* strontium germanate (space group Ia-3): DFT-PBEsol formation enthalpy -2.29 eV atom⁻¹
* Sr2ZnO3 (space group Immm): DFT-PBEsol bulk modulus 102 GPa
* ZrRuPo (space group F-43m): DFT (r2SCAN) bulk modulus 136 GPa
* Cs4Na3CaAsTe3 (space group C2/m): HSE06+D3 formation enthalpy -1.14 eV atom⁻¹